dissociation of adsorbed MoOI₂ into adsorbed MoOI and I on O-precovered Mo(110) (10.7 O atoms per nm²), 1.12 nm² cell
functional: harmonic transition-state theory on optB88-vdW//rev-vdW-DF2
remark: the same calculation in rev-vdW-DF2 missed its lab check on clean surfaces' barriers; the layer rearranges into a higher form than its reference, and a lower one may exist; an adsorbed state may be short-lived; the layer has a lower arrangement that the search missed; the barrier may be too high, as the path starts above the reactants' lowest state; no saddle, and the path may rise further
log10 of the forward rate constant in s⁻¹ at 200 °C: -8.0
log10 of the forward rate constant in s⁻¹ at 300 °C: -4.5
log10 of the forward rate constant in s⁻¹ at 400 °C: -2.0